First-principles data

Au4Bi2GaIn [P2/m] by DFT (r2SCAN) => energy width ΔE of the hyperbolic window 0.00 eV, average interband ε₂ between 800 and 2500 nm 50
Ca2CuP [Amm2] by DFT (r2SCAN) => Re(ε) at 633 nm 4.8, imaginary dielectric function ε2(633 nm) 16
GaPdSnSr [R3m] by DFT (r2SCAN) => Sr-4d N(EF) per eV per Sr atom 0.39, Pd-4d N(EF) per eV per Pd atom 0.21, Ga-4s N(EF) per eV per Ga atom 0.061, Ga-4p N(EF) per eV per Ga atom 0.39, Sn-5s N(EF) per eV per Sn atom 0.025, Sn-5p N(EF) per eV per Sn atom 0.51
Fe2Zn3Zr3 [P-62m] by DFT (r2SCAN) => energy width ΔE of the hyperbolic window 0.00 eV, average interband ε₂ between 800 and 2500 nm 45
AsPSb2Zr4 [P-3m1] by DFT (r2SCAN) => reflectivity at 450 nm 49 %, reflectivity at 550 nm 46 %, reflectivity at 633 nm 46 %, reflectivity at 650 nm 47 %
AlBaLaO4 [P212121] by r²SCAN + SOC => SOC-induced valence-band spin splitting 4 meV, conduction band spin-splitting energy 6 meV
C4H14CoN2O6P2 [C2/c] by hybrid DFT (HSE06) => theoretical band gap 5.35 eV
K4S4V [P42/nmc] by r²SCAN+rVV10 => magnetization M 0.11 μB per atom
Fe4IrW [F-43m] by DFT (r2SCAN) => E_form 0.03 eV per atom
Fr5H6K [C2/m] by r²SCAN+rVV10 => Vzz(K) 0.26 ×10²¹ V/m², quadrupole asymmetry parameter for potassium 0.49, K NQCC (absolute value) 0.385 MHz, K NQR frequency ν_NQR (highest line) 0.200 MHz
PSb3Ti5 [P63/mcm] by DFT (r2SCAN) => shear modulus 64.7 GPa, tensile modulus 165 GPa, negative ratio of transverse to axial strain 0.27, D_calc 6.66 g cm⁻³, bulk modulus −V(∂P/∂V) 120 GPa, universal anisotropy index (5G_V/GR + KV/KR − 6) 0.13
CaRu5Zr4 [P4/mmm] by DFT (r2SCAN) => reflectivity at 450 nm 47 %, reflectivity at 550 nm 43 %, reflectivity at 633 nm 50 %, reflectivity at 650 nm 52 %
B2Ca3Rh7 [R-3m] by DFT (r2SCAN) => reflectivity at 450 nm 51 %, reflectivity at 550 nm 64 %, reflectivity at 633 nm 69 %, reflectivity at 650 nm 70 %
CrNa3Te6V2 [C2/m] by r²SCAN+rVV10 => average volume per atom 25.8 Å^3/atom
Ba5I4Tl [I4/m] by r²SCAN+rVV10 => average volume per atom 43.6 Å^3/atom
AuNi2Si4 [R-3m] by DFT (r2SCAN) => average interband ε₂ between 800 and 2500 nm 14
Ga3IrRh2Zr3 [P-62m] by DFT (r2SCAN) => plasma frequency ωp 3.35 eV, Fermi velocity vF (rms) 3.73 ×10⁵ m/s, ρλ 18.0 ×10⁻¹⁶ Ω m², minimum plasma energy ħω_p 2.60 eV, maximum Drude plasma frequency 4.49 eV, ρλ along the most favorable axis 11.3 ×10⁻¹⁶ Ω m²
Cd2Ge2AsP3 [C2] by DFT (r2SCAN) => energy spacing of the two uppermost valence bands 0.15 eV
AsBa4Pt [I4/mcm] by DFT (r2SCAN) => As NQCC (absolute value) 3.94 MHz, As NQR frequency ν_NQR (highest line) 1.97 MHz
MnFe4B2P [I4/mcm] by DFT (r2SCAN) => Vzz(B) -0.18 ×10²¹ V/m², quadrupole asymmetry parameter for boron 0.59, B NQCC (absolute value) 0.172 MHz, B NQR frequency ν_NQR (highest line) 0.091 MHz, Vzz(P) 1.62 ×10²¹ V/m², quadrupole asymmetry parameter for phosphorus 0.00
Ba2Ge3Pd4Sb [P-4m2] by DFT (r2SCAN) => N(EF) 0.52 per eV per atom
C19H11Br2NO [P-1] by r²SCAN+rVV10 => number of electrons in occupied 2p states per C atom 2.8, occupied C 2p band center relative to the valence band maximum -5.02 eV, number of electrons in occupied 1s states per H atom 0.7, occupied H 1s band center relative to the valence band maximum -6.03 eV, number of electrons in occupied 2p states per O atom 4.6, occupied O 2p band center relative to the valence band maximum -3.65 eV
La2Ru2Si [C2/c] by DFT (r2SCAN) => ε″ (interband, 0.5 eV) 43, ε″ (interband, 0.75 eV) 31, ε″ (interband, 1 eV) 29, ε″ (interband, 1.25 eV) 31, ε″ (interband, 1.5 eV) 28, ε″ (interband, 2 eV) 25
Li3VO4·8H2O [Pc] by r²SCAN+rVV10 => ⟨V_Bader⟩(Li) 3.1 Å3, ⟨V_Bader⟩(V) 7.7 Å3, ⟨V_Bader⟩(O) 19.1 Å3, ⟨V_Bader⟩(H) 1.7 Å3